Formula	Symmetry	Theory	Remark	Result
Hf6Co5Ni	Immm	r2SCAN	-	net magnetic moment 0.33 μB per atom
Sn₂In₉Sr₃	No. 71	r2SCAN	-	field gradient Vzz (Sn) -9.51 ×10²¹ V/m²; field gradient's asymmetry (Sn) 0.46
Ir₃CrV	No. 2	r2SCAN	-	formation energy -0.35 eV per atom
Zr6PtIn	Pm-3	r2SCAN	-	bulk modulus 117 GPa
SrPtCuGa5	Imm2	r2SCAN	metallic, and in good metals electrons carry most of the heat	bulk over shear modulus 1.96; longitudinal sound speed 4.14 km/s; transverse sound speed 2.28 km/s; mean sound speed 2.54 km/s; Debye temperature 287 K; minimum lattice thermal conductivity 0.70 W/(m K)
CoLi₄SiO₆	No. 5	HSE06	-	computed band gap 2.78 eV
TaFe4Ag	F-43m	r2SCAN	-	field gradient Vzz (Ta) 0.00 ×10²¹ V/m²; field gradient Vzz (Fe) -7.64 ×10²¹ V/m²; field gradient's asymmetry (Fe) 0.00; field gradient Vzz (Ag) 0.00 ×10²¹ V/m²
RbCaAs	P4/nmm	r2SCAN+rVV10	-	gap slope with pressure 152 meV/GPa; computed gap slope with log volume -3.70 eV; computed least direct gap slope with log volume -3.12 eV; hydrostatic bulk modulus 24.4 GPa
C₁₅H₁₇N₃O₅	No. 4	r2SCAN+rVV10	-	formation energy -0.20 eV per atom
AgIr₃Sc₄	No. 166	r2SCAN	-	states at Fermi level with spin-orbit coupling 0.55 per eV per atom
VSnKSe₄	No. 6	r2SCAN+rVV10	-	mean Bader charge (K) 0.82 e; mean Bader charge (Sn) 1.37 e; mean Bader charge (V) 1.45 e; mean Bader charge (Se) -0.91 e
gamma-Nb4N3	I4/mmm	r2SCAN	-	absorption of a small sphere in water (400 to 700 nm) 14 μm²/μm³; absorption of a small sphere in water (700 to 1350 nm) 3.8 μm²/μm³
Al₈GaRh₂	No. 12	r2SCAN	-	bulk modulus 123 GPa
Ga₂AuPt₉	No. 123	r2SCAN	-	mean interband ε2 from 800 to 2500 nm 46
PdCu₂AgCl₆	No. 2	r2SCAN+U+rVV10	-	nearest neighbours (Cu–Cl) 2.23 Å; nearest neighbours (Pd–Cl) 2.41 Å; nearest neighbours (Ag–Cl) 2.60 Å
ZnPdIr₈B₆	No. 47	r2SCAN	-	resistivity times mean free path along worst axis 56.1 ×10⁻¹⁶ Ω m²
C₁₄H₁₄Cl₂N₂O₄	No. 2	r2SCAN+rVV10	-	energy above hull 246 meV/atom; cohesive energy 4.88 eV/atom; density 1.60 g/cm³
SnHfF₆	No. 225	r2SCAN + spin-orbit coupling	-	valence spin splitting 0.00 meV; valence spin splitting coefficient α 0.00 eV Å; conduction spin splitting 0.00 meV; conduction spin splitting coefficient α 0.00 eV Å
SrO₂ (strontium peroxide)	No. 15	r2SCAN	-	electron mass (at 11° from a) 0.42 m_e; electron mass (along b) 2.2 m_e; electron mass (at 11° from the normal to the ab plane) 4.7 m_e
Na2Li3FeO4	Pnnm	r2SCAN+U	-	nearest neighbours (Li–O) 1.86 Å; nearest neighbours (Fe–O) 1.87 Å; nearest neighbours (Na–O) 2.40 Å
SmDy2ErN4	P2/m	r2SCAN	-	formation energy -1.94 eV per atom
Ba2PdPtZn6	Fm-3m	r2SCAN	-	formation energy -0.43 eV per atom
Al₂FeZr₃Hf₃	No. 189	r2SCAN	-	mean Bader basin volume (Hf) 19.6 Å³; mean Bader basin volume (Zr) 17.2 Å³; mean Bader basin volume (Fe) 20.8 Å³; mean Bader basin volume (Al) 23.6 Å³
AlAu₆Ba₂Si	No. 71	r2SCAN	-	colour CIELAB (L*) 74; colour CIELAB (a*) 4; colour CIELAB (b*) 7; colour CIELAB (C*) 9